According to r2SCAN on r2SCAN+rVV10 geometries, a surface Mo atom (bonded to H and 10 Mo, and to 2 C of the adsorbate; level with the adsorbate-free surface's top heavy atom) beside the adsorbed product of the step Cu(acac)2 → Cu(acac)* + acac* on uncovered (110) face of molybdenum (coverage = 0.89/nm2) (remark: the product may have lower forms) has a ground-state q$_{Bader}$(Mo) of 0.15 e and a Bader charge of Mo with the core hole (hole charge included) of -0.30 e.